## Ge2BiSbSe5 (space group Cm), under uniaxial strain of -1% in the [100] direction
GGA-PBEsol results
minimum optical phonon frequency ω_min at the Γ point (imaginary modes negative): -44.09 cm-1

## CsKNaLiTe2 (space group Pmm2)
vdW-DF2 results
V/N: 37.9 Å^3/atom